| formula | case | theory | magnetic moment per atom [μB per atom] |
|---|---|---|---|
| FeSe (ferrous selenide) | (10-10) surface slab, thickness ≈ 10 Å | GGA-PBEsol | 0.99 |